Calculated properties

CdGeBr4Cl2, sheet by r2SCAN meta-GGA (remark: doubtful: it includes the strain energy of another functional's geometry) => mixing enthalpy ΔH_mix with respect to CdGeBr₆ and CdGeCl₆ in the same 2D structure 2.369 meV per atom
CdGeBr₂Cl₄, 2D sheet by DFT (PBEsol) (remark: doubtful: the cell and its end members may not have kept one structure) => mixing enthalpy ΔH_mix with respect to CdGeBr₆ and CdGeCl₆ in the same 2D structure 1.875 meV per atom